First-principles data

MgTa3 in P4/mmm
functional: LDA
second-order elastic constant C13: 101.2 GPa
second-order elastic constant C33: 141.4 GPa
second-order elastic constant C44: 82.51 GPa
Poisson's ratio from the Hill-averaged bulk and shear moduli: 0.277
longitudinal wave velocity of the polycrystalline aggregate: 4.158 km s⁻¹
shear sound speed (polycrystalline): 2.309 km s⁻¹

CuScY in I4mm
functional: PBEsol
remark: without LO-TO splitting
maximum zone-center phonon frequency (no LO-TO splitting): 185 1/cm

Sr2MgAg in R3m
functional: r2SCAN
ρ: 3.283 g/cc
mean nearest-neighbor separation: 3.121 Å
lattice parameter a: 4.738 Å
cell parameter along the c axis: 24.00 Å
average Ag-site bond length (3 nearest neighbors): 2.735 Å

LiBa2TiO6 in Fm-3m
functional: WC
remark: doubtful
mean atomic volume: 13.2 Å3/atom

Al3NiRu2 in Cmmm
functional: r2SCAN
wavenumber of the lowest-lying optical phonon at the Brillouin zone centre (negative if imaginary): 153.6 1/cm

CuRhTiSi2 in I-4m2
functional: HSE06
mean density of states in a window of roughly ±0.2 eV centred on EF: 0.310 states/eV per atom

InSiTe3 in P-31m, +1.6% biaxial strain in the (0001) plane
functional: HSE06+D3
mean atomic volume: 32.1 Å3/atom

tetragonal BiOI in P4/nmm
functional: HSE06+D3(BJ)
calculated smallest valence-to-conduction band gap at the same k-point: 2.650 eV
experiment: smallest direct gap 1.94 eV (298 K, optical absorption)

W2O2I5Br3 in P1
functional: HSE06
calculated VBM–CBM gap: 0.65 eV

BaH2CdO2Cl2 in P3m1
functional: PBEsol
effective mass of electrons: 0.43 m0

Li2TaBiO6 in R3
functional: MACE-MPA-0 (machine-learned potential)
incompressibility: 104 GPa

Sn2HgMgP4 in I-4, uniaxial strain ε = -0.8% along [001]
functional: PBEsol
strain energy per atom: 0.236 meV/atom
uniaxial normal stress (compression negative): -0.376 GPa

Y3AsTe2 in P-3m1, ε_biax = -0.75% in the (0001) plane
functional: PBEsol
remark: without LO-TO splitting
maximum zone-center phonon frequency (no LO-TO splitting): 215 1/cm

Ba2PbF6 in Immm, -0.8% biaxial strain in the (010) plane
functional: HSE06
d_max from Pb to its first coordination shell: 2.609 Å
out-of-plane strain ε⊥ for the (010) orientation: 0.726 %

AlIn2N2Sb in P3m1
functional: optB88-vdW
remark: doubtful
mean density of states in a window of roughly ±0.4 eV centred on EF: 0.169 states/eV per atom

NiMoHfSi2 in I-4m2
functional: PBEsol
mean atomic volume: 14.8 Å3/atom

Pt2Te in P63/mmc
functional: rev-vdW-DF2
mean atomic volume: 20.2 Å3/atom

AlTiCe2O6 in R-3
functional: PBEsol
mean atomic volume: 11.2 Å3/atom

Pd2SrP2 in I4/mmm
functional: PBEsol
E_f: -0.90 eV/atom

Ni2C in I4/mcm, at 8 GPa
functional: HSE06
wavenumber of the lowest-lying optical phonon at the Brillouin zone centre (negative if imaginary): -132.6 1/cm

2H-CuYO2, uniaxial strain ε = +1.6% along [0001]
functional: r2SCAN+D3(BJ)-ATM
wavenumber of the lowest-lying optical phonon at the Brillouin zone centre (negative if imaginary): 42.85 1/cm
⟨ε∞⟩: 4.633
mean long-wavelength refractive index: 2.152
optical birefringence (extraordinary minus ordinary): -0.145

Mg3VSe4 in P-43m
functional: PBEsol
E_f: -0.79 eV/atom

GaAl2N3 in R3
functional: PBEsol
mean atomic volume: 10.8 Å3/atom

LiICl2 in P63/mmc
functional: SCAN+rVV10
calculated smallest valence-to-conduction band gap at the same k-point: 0.845 eV